ZnIn2Se4 (space group Aem2) by PET-MAD-S 1.6+D3(BJ) (machine-learned potential) → ΔH_f -0.74 eV atom⁻¹
Al2B2PN3 (space group Imm2) by PBE+D3(BJ) → avg. NN distance (P) 1.865 Å